First-principles data

Within r2SCAN+rVV10, Ag on Cd's site in wurtzite CdS (P63mc) is found to have a Bader charge of the Ag atom in charge state -1 of 0.41 e.

The reaction [C2H3O2]* + Hf(NEtMe)4 → NEtMe* + [C2H3O2]Hf(NEtMe)3* (Hf(NEtMe)4 = tetrakis(ethylmethylamido)hafnium) at a full inhibitor layer of acetic acid (bound by AcOH → C2H3O2* + ½ H2; 7.4 per nm²) on pristine W(110) (supercell area 1.48 nm², p_gas = 10 Pa) was studied in transition-state theory on optB88-vdW//r2SCAN+rVV10 (remark: not checked against measurements; a surface atom is drawn up, over an unknown barrier; from a constrained structure, not a true saddle; with estimated vibrations), where its log10[k(250 °C)/s⁻¹] for the adsorbed precursor state reacting equals -66.6.

Within r2SCAN + T-matrix and Boltzmann transport, hydrogen at the oxygen position (H(O)) in B4 ZnO (defect charge +1, concentration 1e20 cm⁻³, carrier-phonon scattering not included) (remark: this method missed its lab check on dopants that give free carriers; the defect's scattering is probably a little low; rough, as an atom is too loosely held to be harmonic) is found to have an average rate of phonon scattering by defects at 1.5 THz from bond-stiffness changes alone of 13 ns⁻¹, an average rate of phonon scattering by defects at 2 THz from bond-stiffness changes alone of 94 ns⁻¹, an average rate of phonon scattering by defects at 3 THz from bond-stiffness changes alone of 39 ns⁻¹ and an average rate of phonon scattering by defects at 4 THz from bond-stiffness changes alone of 52 ns⁻¹.

An H on metal at an O vacancy holding two H (charge 0) in a-InGaZnO₄ (cooling rate 3 K/ps) was studied in DFT (r2SCAN) (remark: such values missed their lab check, which had only other elements; a learned potential made the glass; some sites include a lasting rearrangement of the glass), where its arithmetic mean of the ²H C_Q magnitudes at 14 sites equals 0.062 MHz, its lowest absolute value of C_Q(²H) across 14 sites equals 0.040 MHz, its ²H nuclear quadrupole coupling constant C_Q (absolute value, maximum over 14 sites) equals 0.085 MHz and its spread (1 s.d.) in the absolute value of the nuclear quadrupole coupling constant C_Q of ²H among 14 sites equals 0.013 MHz.

A sulfur–fluorine defect pair (S(O)–Fᵢ) in low quartz (SiO₂) (charge 0, C1 symmetry, atom: the defect's F, with 1 Si as neighbours) was studied in DFT (r2SCAN), where its ω_E (stiffest axis, all other atoms clamped) equals 717 cm^-1, its Einstein wavenumber along the intermediate principal axis (all other atoms fixed) equals 288 cm^-1 and its lowest vibrational wavenumber from the single-atom partial Hessian (all other atoms frozen) equals 261 cm^-1.

Within binary-encounter-Bethe (BEB) theory on Hartree-Fock orbitals with an ωB97M-V threshold, gaseous AlCl(NMe3) (name: chloro(trimethylamine)aluminium) (remark: not checked against measurements) is found to have a total ionization cross section at an incident electron energy of 50 eV of 16.4 Å², a total ionization cross section at an incident electron energy of 70 eV of 16.9 Å², a total ionization cross section at an incident electron energy of 100 eV of 16.1 Å², a total ionization cross section at an incident electron energy of 200 eV of 12.4 Å², a total ionization cross section at an incident electron energy of 500 eV of 7.15 Å² and a total ionization cross section at an incident electron energy of 1000 eV of 4.30 Å².

Within B2GP-PLYP-D3(BJ)//ωB97X-D3(BJ), the gas-phase dissociative electron attachment e⁻ + SnCl2(NEt2) → SnCl2 + NEt2⁻ (remark: not checked against measurements) is found to have a reaction threshold energy from thermochemistry at 0 K of 0.41 eV.

An O atom (bonded to 4 In at 2.09 to 2.22 Å) in amorphous In-Ga-Zn oxide (In:Ga:Zn = 4:2:3) (defect-free, quenched sample 5) was studied in HSE06 on r2SCAN geometries (remark: such values missed their lab check; a learned potential made the glass), where its ¹⁷O quadrupole coupling C_Q (eQV_zz/h) equals 2.63 MHz.